DFT results

Task: estimate the r²SCAN+U result for Sc2VO5 [Pna2_1].
Answer: field gradient Vzz (V) 5.44 ×10²¹ V/m², field gradient's asymmetry (V) 0.18, quadrupole coupling size (V) 6.84 MHz and highest NQR line (V) 1.46 MHz

Task: estimate the r²SCAN result for LaCuAs2 [P4/nmm].
Answer: colour CIELAB (L*) 69, colour CIELAB (a*) 2, colour CIELAB (b*) -5 and colour CIELAB (C*) 5

Task: estimate the r²SCAN result for MgTi6S12 [C2/m].
Answer: bulk modulus 47 GPa

Q: What does r²SCAN give for Hf2MnAl [P4/mmm]?
A: The formation energy is -0.24 eV per atom.

Q: What does r²SCAN give for SrPd2Zn2 [I4/mmm]?
A: The mean Bader charge (Sr) is 1.41 e, the mean Bader charge (Pd) is -0.81 e and the mean Bader charge (Zn) is 0.11 e.

Q: What does r²SCAN+rVV10 give for CaCo [R-3m]?
A: The field gradient Vzz (Ca) is -0.72 ×10²¹ V/m², the field gradient's asymmetry (Ca) is 0.00, the quadrupole coupling size (Ca) is 0.710 MHz, the highest NQR line (Ca) is 0.152 MHz, the field gradient Vzz (Co) is 0.43 ×10²¹ V/m² and the field gradient's asymmetry (Co) is 0.00.

Q: What does r²SCAN+U+rVV10 give for MgV8O20 [Pm]?
A: The hydrostatic bulk modulus is 45.2 GPa.

Q: What does r²SCAN give for V2Ni3Si [P6_3/mmc]?
A: The formation energy is -0.43 eV per atom.

Task: estimate the r²SCAN result for TaNbNiPt [P4mm].
Answer: plasma frequency 4.72 eV, rms Fermi velocity 5.18 ×10⁵ m/s, resistivity times mean free path 11.9 ×10⁻¹⁶ Ω m², lowest plasma frequency 3.85 eV, highest plasma frequency 5.10 eV and resistivity times mean free path along best axis 10.2 ×10⁻¹⁶ Ω m²

Task: estimate the r²SCAN+rVV10 result for Li2NbI6 [R-3].
Answer: sizes of spin moments (with spin-orbit coupling, Nb) 0.81 μB and net spin moment (with spin-orbit coupling) 1.01 μB per formula unit

Task: estimate the r²SCAN result for Zn2(AsO4)(OH) [Pnnm].
Answer: electron density of states mass 0.37 m_e, effective density of conduction states at 300 K 5.6e+18 per cm³, distance to the next conduction band 2.16 eV, hole mass 2.4 m_e, hole density of states mass 4.9 m_e and effective density of valence states at 300 K 2.7e+20 per cm³

Q: What does r²SCAN+rVV10 give for La6GeAs3Cl2 [C2/m]?
A: The interband ε2 (3 eV) is 8.0 and the interband ε2 (5 eV) is 6.4.

Task: estimate the r²SCAN+rVV10 result for C32H26CuN8O10 [P-1].
Answer: mean Bader charge (Cu) 1.20 e, mean Bader charge (C) 0.50 e, mean Bader charge (O) -1.23 e, mean Bader charge (N) -1.33 e and mean Bader charge (H) 0.22 e

Q: What does r²SCAN give for MgHf5Pd6 [Immm]?
A: The absorption of a small sphere in water (400 to 700 nm) is 26 μm²/μm³ and the absorption of a small sphere in water (700 to 1350 nm) is 6.1 μm²/μm³.

Q: What does HSE give for Eu2Co2O2SeS [P3m1]?
A: The theoretical least direct gap is 0.73 eV.

Task: estimate the r²SCAN result for Au8In2Bi [P-1].
Answer: colour CIELAB (L*) 87, colour CIELAB (a*) 1, colour CIELAB (b*) 5 and colour CIELAB (C*) 5